Simulation summary

In$_{2}$NbTi$_{3}$(100) surface (Cmmm) by r2SCAN (remark: on (100), with the saddle 0.57 eV below the gas) => barrier to splitting gaseous NH3 in r2SCAN 0.00 eV
Sc$_{2}$Ba$_{2}$O$_{5}$(010) surface (Pbam) by r2SCAN => ionization energy 4.6 eV
MoW$_{6}$ (R$\bar{3}$) by r2SCAN => volume 16 Å³/atom
AcSi$_{2}$ (I4$_{1}$/amd) by r2SCAN => energy of formation -0.6 eV/atom